Simulation summary

With HSE06+D3, we obtain for C5H3IN2O2 in P1 (at p = 4 GPa) an onset of strong absorption (10 per μm) of 2.440 eV, a reflectance at 589 nm of 16.15 %, a refractive index at 589 nm of 2.344, an extinction coefficient at 589 nm of 0.012, a refractive index at 193 nm of 2.002 and an extinction coefficient at 193 nm of 0.496.
Calculations on SrSbAsO6 in P-31m with HSE yield an onset of strong absorption (10 per μm) of 5.514 eV, a reflectance at 589 nm of 8.079 %, a refractive index at 589 nm of 1.794, an extinction coefficient at 589 nm of 0.000, a refractive index at 193 nm of 2.075 and an extinction coefficient at 193 nm of 0.390.